Computed values

Crystal	Symmetry	Case	Theory	Remark	Result
RuBi2	C2/m, monoclinic	-	r2SCAN meta-GGA	-	near-Fermi-level density of states (DOS, window half-width ≈ 0.2 eV) 0.586 states/eV per atom; arithmetic mean of the Voigt and Reuss shear moduli 14.43 GPa; modulus of elasticity (Hill average) 38.67 GPa; Poisson's ratio (Hill) 0.340; aggregate compressional wave velocity VP 2.322 km s⁻¹; aggregate shear-wave velocity VS 1.144 km s⁻¹
CaAl2Te4	I422, tetragonal	-	r²SCAN+rVV10	-	theoretical energy band gap 1.73 eV
BaLuCuFeO5	P4mm, tetragonal	+1.5% axial strain along [110] at fixed cross-section	HSE06 hybrid DFT	not the ground state	highest spin moment of any atom 4.141 μ_B
Ta4Co3Ni	Amm2	-	HSE06 hybrid DFT	-	theoretical energy band gap 0.00 eV
La2LiAuIn4	Amm2, orthorhombic	-	r2SCAN meta-GGA	-	density ρ 7.805 g/cm^3; average nearest-neighbor distance ⟨dNN⟩ 3.006 Å; lattice parameter a 7.348 Å; b 4.868 Å; c lattice constant 11.19 Å; avg. NN distance at the La site (13 neighbors) 3.477 Å
KBe4As3	P4/mmm, tetragonal	-	DFT (PBEsol)	-	average volume per atom 17.0 Å^3/atom
NaMg2AlSeS3	Cm	+2% biaxial strain in the (010) plane	HSE06 hybrid DFT	-	theoretical energy band gap 3.99 eV
SrCaZnP2	Cmc21, orthorhombic	biaxial ε∥ = -1%, (001) plane	HSE06 hybrid DFT	-	theoretical minimum direct energy gap 1.906 eV; energy difference ΔE with respect to the unstrained lattice 1.826 meV/atom; average of the two in-plane principal stresses (tension taken as positive) -1.188 GPa
CaCuAs	I41md, tetragonal	-	PET-MAD-S 1.6 (machine-learned potential)	-	θD from elastic constants 328.0 K
CoNi5	P4/mmm, tetragonal	biaxial ε∥ = +0.5%, (001) plane	r2SCAN meta-GGA	-	near-Fermi-level density of states (DOS, window half-width ≈ 0.2 eV) 1.095 states/eV per atom; degree of spin polarisation around EF -76.55 %; highest spin moment of any atom 1.949 μ_B; energy difference ΔE with respect to the unstrained lattice 0.406 meV/atom; average of the two in-plane principal stresses (tension taken as positive) 1.478 GPa
delafossite PtCoO2	-	+3% axial strain along [0001] at fixed cross-section	rSCAN	-	near-Fermi-level density of states (DOS, window half-width ≈ 0.2 eV) 0.220 states/eV per atom; ⟨vF⟩ 4.962 10⁵ m/s
Ca3In2O5Se	P4/mmm	-	SCAN0	-	theoretical minimum direct energy gap 3.230 eV